Calculated properties

crystal & space group & system & functional & result \\
\hline
tetragonal CaLaRh$_2$ & #123 & V$_\text{Ca}$[0] defect, 32-atom cell, from the pure elements & r²SCAN & formation energy E$_f$ 2.6 eV \\
rhombohedral Nb$_2$Co$_3$Zn$_2$ & #166 & - & GGA-PBEsol & single-crystal elastic constant C13 102.5 GPa; single-crystal elastic constant C33 260.2 GPa; single-crystal elastic constant C44 23.52 GPa; largest atomic spin magnetic moment 0.852 Bohr magnetons; Poisson's ratio (Hill) 0.382; isotropic aggregate V$_P$ 5.138 km s⁻¹ \\
CaYAu2Ga4 & Amm2 & neutral Ga vacancy (site 1 of 2), 32-atom cell & r²SCAN+SOC & electronic density of states near the Fermi level (within about 0.4 eV) 0.312 states/eV per atom \\
orthorhombic TaNiP(100) surface & #62 & 6.0 Å film & r²SCAN+rVV10 & electronic density of states near the Fermi level (within about 0.2 eV) 0.702 states/eV per atom \\
monoclinic Cd$_2$Ir$_2$AlSn$_3$ & #8 & - & vdW-DF-C09 & electronic density of states near the Fermi level (within about 0.4 eV) 0.332 states/eV per atom \\
tetragonal IrIn$_2$(101) surface & #140 & 12.8 Å film & HSEsol & calculated E$_g$ 0.0 eV \\
TaIrAl & P-62m & - & r²SCAN & mean atomic volume 16 Å³/atom \\
tetragonal Ca$_4$Ir & #141 & - & r²SCAN+SOC & calculated E$_g$ 0.0 eV \\